Calculated properties

DFT (LDA) predicts that AlCa2O6Ta (P4/mmm, #123) has a calculated band gap of 1.66 eV.
DFT-PBEsol predicts that HfZrN2 (P-6m2) has a volume of 11.6 Å³/atom.
DFT (LDA) gives C2Hf2N3Ti3 (I4/mmm, #139) (+1.6% (001) biaxial strain) a density of states within about 0.2 eV of the Fermi level of 0.352 states/eV per atom, an energy relative to the unstrained cell of 10.41 meV/atom and a mean in-plane stress, positive in tension of 9.686 GPa.
optB88-vdW predicts that CrPS3 (C2/m) has a calculated band gap of 0.00 eV.
optB88-vdW predicts that WO3 (P4/nmm) has a shear modulus (Hill average) of 95.72 GPa, a Young's modulus (Hill average) of 241.4 GPa, an elastic constant C11 of 340.6 GPa, an elastic constant C12 of 194.3 GPa and an elastic constant C13 of 88.82 GPa.
DFT-PBE predicts that In2MnFeO6 (R3) (remark: not the ground state) has a volume of 11.4 Å³/atom.
RPBE predicts that C2HfSi (P3m1, #156) (remark: doubtful) has a mean electron mass of 0.80 m_e.
DFT-PBEsol predicts that Ge2HfSi2Ti3 (Pm, #6) (-3.6% uniaxial strain parallel to [100]) has a density of states within about 0.2 eV of the Fermi level of 0.292 states/eV per atom.
SevenNet-0 (machine-learned potential) gives Co6Ge3Si3Ti (P-6m2, #187) (pressure: 6 GPa) a volume of 12.1 Å³/atom.
DFT-PBE predicts that GeO4Si (Cmmm, #65) ([001], [100] shear strain component = +3.38%) has a lowest optical phonon at the zone centre (negative if imaginary) of 177.7 cm⁻¹.
PET-MAD-S 1.6 (machine-learned potential) predicts that B2 AuCd (Pm-3m, #221) ((001) plane strained biaxially by +2.4%, remaining dimensions unchanged) (remark: without LO-TO splitting) has a top optical phonon of 96 cm-1.
DFT-PBEsol gives AuB2C2In (P-3m1, #164) a density of states within about 0.2 eV of the Fermi level of 0.234 states/eV per atom.
WC gives MgHgTe2 (P3m1) a volume of 34.8 Å³/atom.
LDA (VWN) predicts that AlGaN2 (P3m1, #156) (-1% uniaxial strain parallel to [11-20]) has a calculated band gap of 2.87 eV.
DFT-r2SCAN gives NbS2Se2W (P-6m2, #187) a density of states within about 0.2 eV of the Fermi level of 0.433 states/eV per atom.
DFT-PBEsol gives O6Sr2TiZr (P4/mmm, #123) an elastic constant C33 of 340.2 GPa and an elastic constant C44 of 89.82 GPa.